Ca4GaP in P4/mmm, no. 123 / GGA-PBEsol / E_form -0.62 eV per atom
wurtzite-stannite Cu2HgSiS4, substitutional Te on the Si site, 1 in 4 / r2SCAN meta-GGA / calculated maximum gap around the Fermi energy 0.867 eV / calculated E_gap (HOMO-LUMO) 0.867 eV
zinc-blende GaP in F-43m, As substituting for Ga, 1 in 16 / GGA-PBEsol / calculated maximum gap around the Fermi energy 0.483 eV / calculated E_gap (HOMO-LUMO) 0.483 eV [lab value: undoped GaP (F-43m): band gap 2.24 eV (300 K)]
Nb3W2Mo4 in P-3m1, no. 164, substitutional vanadium on the Mo site (next to 4 Nb and 4 W), 1 in 16 / r²SCAN+SOC / density of electronic states g(E) within roughly 0.4 eV on either side of the Fermi level 0.533 states/eV per atom
CoAgAl2(100) surface in I-4m2, no. 119, 5.5 Å film / HSE06 hybrid DFT / calculated energy gap 0.00 eV
LaCu2P2 in P4/nmm, no. 129 / vdW-DF2 / density of electronic states g(E) within roughly 0.2 eV on either side of the Fermi level 0.186 states/eV per atom
Ag4Zn5, (100)-oriented slab, about 8 Å thick ({110} on the underlying cubic axes), with Au for the outermost Ag / GGA-PBEsol / calculated energy gap 0.00 eV
HfVBr6 in P-31m, no. 162 / CAM-B3LYP / calculated maximum gap around the Fermi energy 5.410 eV / calculated E_gap (HOMO-LUMO) 5.410 eV / largest single-site spin moment (m_max) 2.615 μB
MoSi2-type Au2Al in I4/mmm, (100) surface, 8.3 Å film / DFT-LDA / density of electronic states g(E) within roughly 0.2 eV on either side of the Fermi level 0.314 states/eV per atom
ordered Mg0.5Cd2.5Ga in Amm2, no. 38 / GGA-PBEsol / cell volume per atom 20.3 Å³/atom
Ni6HfGe4 in P-6m2, no. 187 / r2SCAN meta-GGA / unit-cell edge length a 6.747 Å / length of lattice vector c 3.616 Å
La3Bi2S in P-3m1, C substituting for S, 1 in 4 / r2SCAN meta-GGA / density of electronic states g(E) within roughly 0.4 eV on either side of the Fermi level 0.286 states/eV per atom
SiO2 in Pnnm / HSE06 hybrid DFT / unit-cell edge length a 5.038 Å / b-axis lattice constant 8.851 Å / length of lattice vector c 8.695 Å
K2PuCl6 in C2/m, no. 12, substitutional S on the Cl site (2-fold site), 1 in 24 / GGA-PBEsol / unit-cell edge length a 12.48 Å / b-axis lattice constant 7.161 Å / length of lattice vector c 7.365 Å / mean nearest-neighbor distance dNN of the dopant site 2.389 Å / relative change in mean atomic volume -0.797 %
TaGaOCl4 in C2, no. 5, two-dimensional crystal, 2 layers / HSE06 hybrid DFT / calculated energy gap 2.72 eV
Pt3Au in Pmmm, (110) surface, 11.4 Å film / r²SCAN+SOC / workfunction 5.65 eV
In4GaAlSb6 in C2, Tl substituting for In (site 1 of 4), 1 in 12 / HISS (remark: doubtful: the cells may differ in a second way, such as a distortion that only some of them made, so their differences needn't come from the stated change) / density of electronic states g(E) within roughly 0.4 eV on either side of the Fermi level 0.334 states/eV per atom
lithium hexafluoroplatinate(IV) (Li2PtF6) in P4_2/mnm, no. 136, (100)-oriented surface, 9.3 Å film / HSE06 hybrid DFT (remark: doubtful: it includes the strain energy of another functional's geometry) / specific surface energy 1.20 J/m^2
K2Sn2S5 in C2/c, no. 15 / r²SCAN+rVV10 / calculated maximum gap around the Fermi energy 1.834 eV / calculated E_gap (HOMO-LUMO) 1.834 eV [lab value: band gap 2.36 eV (monoclinic)]
beta-mercury sulfide, substitutional Re on the Hg site, 1 in 16 / HSE06 hybrid DFT (remark: doubtful: it includes the strain energy of another functional's geometry) / substitutional energy 2.20 eV
NbPt2 in Immm, Ga substituting for Pt, 1 in 18 / PET-OMat-S (machine-learned potential) / substitutional energy 0.42 eV
orthorhombic MgGeN2 in Pna21, V substituting for Ge, 1 in 8 / r2SCAN meta-GGA / calculated E_gap (HOMO-LUMO) 0.838 eV
ordered Ti2ZnAl1.5Ga1.5 in Cm, no. 8 / GGA-PBEsol / cell volume per atom 15.1 Å³/atom
CuMn5S8 in I-4m2, no. 119, substitutional Ge on the Mn site (4-fold site), 1 in 10 / GGA-PBEsol / density of electronic states g(E) within roughly 0.4 eV on either side of the Fermi level 0.591 states/eV per atom / spin polarization around the Fermi energy -53.85 % / total spin moment per cell 11.12 μB / largest single-site spin moment (m_max) 3.432 μB
In3Ga3S2Se4 in P3m1, Sb substituting for Se (site 1 of 4), 1 in 12 / HSE06+D3(BJ) / calculated maximum gap around the Fermi energy 0.678 eV / calculated E_gap (HOMO-LUMO) 0.000 eV
Ni4Au2CuAgPb8 in C2/m, no. 12 / GGA-PBEsol / density of electronic states g(E) within roughly 0.4 eV on either side of the Fermi level 0.553 states/eV per atom / frequency of the highest optical mode at Γ in the computed cell 205.5 1/cm / mixing energy relative to Ni2AuAgPb4 and Ni2AuCuPb4 in the P2/m structure 2.005 meV per atom
Hf2ZrSeTe5 in P3m1, no. 156, substitutional Nb on the Hf site (next to 6 Te), 1 in 8 / r²SCAN+D3(BJ) / unit-cell edge length a 3.908 Å / length of lattice vector c 20.05 Å / avg. dopant–NN distance (6 neighbors) 2.835 Å / relative change in mean atomic volume -1.350 %
Sr3Mg2Au3Sn(110) surface in Amm2, no. 38, 8.2 Å film / HSE06 hybrid DFT (remark: doubtful: it includes the strain energy of another functional's geometry) / specific surface energy 0.73 J/m^2
WRh3 in P6_3/mmc, no. 194, substitutional Mg on the W site, 1 in 6 / GGA-PBEsol / substitutional energy -0.04 eV
Li2MnF5 in C2/c, no. 15, neutral Li vacancy, 32-atom cell / GGA-PBEsol / calculated E_gap (HOMO-LUMO) 0.632 eV
ScNiSn, (100)-oriented slab, about 10 Å thick, with Ge for the outermost Sn / BEEF-vdW / calculated energy gap 0.00 eV
ordered Cs0.75Na0.25Te in Immm, no. 71 / SCAN+rVV10 (remark: doubtful: it includes the strain energy of another functional's geometry) / E_form -0.93 eV per atom